Calculated properties

r2SCAN+rVV10 run on initially bare 4H-SiC(11-20) after adsorption of 18.6 H per nm², 1.07 nm² slab cell (remark: a rebuilt layer, which a real surface needn't reach) finished: number of broken back bonds in the cell = 3